Ag8Zn4Sc3MoF28 in Pm, (010) surface / r²SCAN / surface energy per unit area: 0.56 J m⁻²
orthorhombic CuNiSc in Imma, No. 74, (211) surface, without spin polarization / r²SCAN / surface energy per unit area: 1.72 J m⁻²
tetragonal GaZn3Ca in I4mm, No. 107, (102) surface / r²SCAN / surface energy per unit area: 1.02 J m⁻²
orthorhombic CrLaSb3 in Pbcm, No. 57, (101) surface / r²SCAN+rVV10 / surface energy per unit area: 0.94 J m⁻²
Cu2HgSnTe3Se in Cm, (021) surface / r²SCAN+rVV10 / surface energy per unit area: 0.45 J m⁻²
hexagonal Al3Zr5N in P63/mcm, No. 193, (21-31) surface / r²SCAN / surface energy per unit area: 1.91 J m⁻²
tetragonal NiV in I41/amd, No. 141, (114) surface / r²SCAN / surface energy per unit area: 2.56 J m⁻²
hexagonal InPdY in P-62m, No. 189, (30-32) surface / r²SCAN / surface energy per unit area: 1.19 J m⁻²
tetragonal Tl2Pd in I4/mcm, No. 140, (110) surface / r²SCAN / surface energy per unit area: 0.50 J m⁻²
orthorhombic NiMo2B2, (010) surface, without spin polarization / r²SCAN / surface energy per unit area: 3.19 J m⁻²
HfTiRe in Imma, (121) surface / r²SCAN / surface energy per unit area: 2.50 J m⁻²
cubic Mo3Sb7 in Im-3m, No. 229, (110) surface / r²SCAN / surface energy per unit area: 0.99 J m⁻²
hexagonal SnPd2Sb in P-6m2, No. 187, (10-10) surface / r²SCAN / surface energy per unit area: 0.91 J m⁻²
Gd3YO6 in R-3, (21-31) surface / r²SCAN+rVV10 / surface energy per unit area: 1.41 J m⁻²
orthorhombic Bi2Ag2La in Cmcm, No. 63, (111) surface / r²SCAN+rVV10 / surface energy per unit area: 0.92 J m⁻²
hexagonal Fe3Mn2Ge in P63/mmc, No. 194, (11-23) surface / r²SCAN / surface energy per unit area: 1.84 J m⁻²